DFT results

chalcopyrite magnesium silicon phosphide; r²SCAN shifted to the HSE06 gap; index of refraction at 589 nm for light polarized perpendicular to the c-axis 2.99; n (E ∥ c, λ = 589 nm) 3.04
C8H12O4S [P21]; r²SCAN+rVV10; ΔE(VB1–VB2) 0.00 eV
MgIr₃ [No. 65]; DFT (r2SCAN); E_f -0.2 eV/atom
K₂PdU₃O₁₂ [No. 166]; DFT (r2SCAN); n(U 5f) per atom summed over filled states 2.4; U 5f-band center vs. VBM (occupied states) -2.14 eV; n(O 2p) per atom summed over filled states 4.6; O 2p-band center vs. VBM (occupied states) -2.38 eV